Computed values

We ran r2SCAN on TiB$_4$ in P6/mmm and found that its atomic volume is 8 Å³ per atom.